First-principles data

PBEsol predicts that RbTlLi₂Cd₂Te₄ (C222) has a bulk modulus K of 24 GPa.
PET-OMat-S (machine-learned potential) predicts that Y₄AlS₃ (I4/mmm) has a bulk modulus K of 75 GPa.
MACE-MPA-0 (machine-learned potential) predicts that V₅Ni (P6₃/mmc) has a bulk modulus K of 134 GPa.
SevenNet-0 (machine-learned potential) gives Mn₃Ga (Pm-3m) (remark: doubtful: the cell is unstable against strain in DFT) a bulk modulus K of 100 GPa.
PBEsol gives Zr₃N (P6₃22) a bulk modulus K of 143 GPa.
r²SCAN predicts that Lu₆In₂N (Fm-3m) has a bulk modulus K of 71 GPa.
PBEsol predicts that Pb₄GeTe₅ (R-3m) has a bulk modulus K of 47 GPa.
r²SCAN predicts that Cd₂GeSe₄ (I-42m) has a bulk modulus K of 30 GPa.
PET-MAD-S 1.6 (machine-learned potential) predicts that NbRuAl (Amm2) has a bulk modulus K of 183 GPa.
MACE-MPA-0 (machine-learned potential) gives TiCr₂Co₉ (P4/mmm) a bulk modulus K of 193 GPa.
MACE-MPA-0 (machine-learned potential) predicts that Co₆Ge₅Al (Cmmm) has a bulk modulus K of 190 GPa.
PBEsol predicts that ZrNbSi₂P₂ (P4mm) has a bulk modulus K of 160 GPa.
HSE06 gives Nb₃In (P4/mmm) a bulk modulus K of 154 GPa.
HSE06 gives TiGaH6 (R-3m) a bulk modulus K of 113 GPa.
PET-OMat-S (machine-learned potential) predicts that SnV₂Te₄ (C2/m) has a bulk modulus K of 33 GPa.
r²SCAN gives SnNi₃S₄ (P-43m) a bulk modulus K of 54 GPa.